GGA-PBEsol run on AlCoNiRu (100) [I-4m2], thickness t = 3.6 Å finished: mean distance to the nearest neighbour = 2.413 Å, distance between the film's outermost nuclei = 2.223 Å, shortest distance between two atoms = 2.386 Å
r²SCAN run on AlTaY (100) [P4/nmm], thickness t = 4.1 Å finished: mean distance to the nearest neighbour = 2.756 Å, distance between the film's outermost nuclei = 2.005 Å, shortest distance between two atoms = 2.666 Å
HSE run on B₂CsO₆Ta [Pmn2₁], P on the O site (site 1 of 4), 1-in-24 replacement finished: calculated widest gap near the Fermi level = 1.347 eV, calculated gap between filled and empty levels = 1.347 eV, net spin moment of the cell = 1 μB, largest spin moment on one atom = 0.504 μB
GGA-PBEsol run on Ni₇Pd [R-3m] finished: density of states within about 0.4 eV of the Fermi level = 1.498 states/eV per atom, spin polarisation near the Fermi level = -65.74 %, largest spin moment on one atom = 0.706 μB
r²SCAN run on SSc₄Te₅ [P-1], Se on the Te site (site 1 of 3), 1-in-15 replacement finished: substitution energy = -0.74 eV
GGA-PBEsol run on SiTaV (001) [Pnma], thickness t = 15.7 Å finished: density of states within about 0.2 eV of the Fermi level = 0.563 states/eV per atom
PET-OMat-S (machine-learned potential) run on AuBa₂Cu (110) [Amm2], thickness t = 9.7 Å finished: surface energy = 0.35 J/m2
PET-OMat-S (machine-learned potential) run on AlBa₂Ga₁₂In₃Sr₂ [I4mm] finished: volume = 24.3 Å³/atom
GGA-PBEsol run on full-Heusler Co₂GeMn, Ti on the Ge site, 1-in-8 replacement finished: lattice constant a = 5.667 Å, mean distance from the doped site to its 8 nearest neighbours = 2.456 Å, change in volume per atom = 0.732 %
HISS run on B20 PtAl [P213], Nb substituting for Pt, 1 in 16 finished: density of states within about 0.4 eV of the Fermi level = 0.230 states/eV per atom
r²SCAN run on CoY₃ (100) [Pnma], thickness t = 6.9 Å finished: work function = 2.50 eV
PET-OMat-S (machine-learned potential) run on AsGa₃In₃N₅ [P3m1], P on the N site (site 2 of 5), 1-in-20 replacement finished: substitution energy = 0.95 eV